{"compound": "Rh3Zn2In intermetallic", "space_group": "P4/mmm, tetragonal", "method": "r2SCAN+D3(BJ)", "heat of formation [eV atom⁻¹]": -0.49}
{"compound": "MgZn4SeTe4", "space_group": "Imm2, orthorhombic", "method": "DD-RSH-CAM", "computed bandgap energy [eV]": 2.65}
{"compound": "barium indium aluminum germanide (BaInAlGe2)", "space_group": "P3m1, trigonal", "method": "HSE06", "remark": "doubtful: it includes the strain energy of another functional's geometry", "heat of formation [eV atom⁻¹]": -0.38}
{"compound": "GeTiO4", "space_group": "Cc, monoclinic", "system": "+2% biaxial strain in the (100) plane, other dimensions held", "method": "r²SCAN", "remark": "without LO-TO splitting", "highest phonon wavenumber at q = 0 (without LO–TO splitting) [cm^-1]": 1022}
{"compound": "Fe5Al3 intermetallic", "space_group": "Im-3m, cubic", "method": "EAM (force field)", "volume [Å³ per atom]": 12.9}
{"compound": "barium lanthanum niobium oxide (Ba2LaNbO6)", "space_group": "I4/m, tetragonal", "system": "-1.6% uniaxial strain along [100]", "method": "PET-OMAD-S (machine-learned potential)", "strain energy per atom [meV per atom]": 1.110, "σ_uniaxial (tensile > 0) [GPa]": -1.416}
{"compound": "NbPd4 intermetallic", "space_group": "I4/m, tetragonal", "system": "-1.5% biaxial strain in the (001) plane, other dimensions held", "method": "LAK", "density of states within about 0.2 eV of the Fermi energy [states/eV per atom]": 0.661}
{"compound": "LuCuIn3 intermetallic", "space_group": "I4mm, tetragonal", "method": "PBEsol", "C33 [GPa]": 126.3, "C44 [GPa]": 28.96, "unscreened plasma energy averaged over polarisation directions [eV]": 4.287, "Drude plasma frequency for light polarized in the basal plane [eV]": 4.817, "c-axis unscreened plasma energy [eV]": 2.955, "direction-averaged ρλ [10⁻¹⁶ Ω m²]": 23.37}